Nb2W3C2N3 (P-6m2), +1% biaxial strain in the (0001) plane; MACE-MPA-0 (machine-learned potential); strain-induced change in total energy 3.702 meV per atom; half-trace of the in-plane stress tensor (compression negative) 5.493 GPa
tetragonal Nb₃Si; r2SCAN+SOC; density of states within about 0.4 eV of the Fermi energy 0.653 states/eV per atom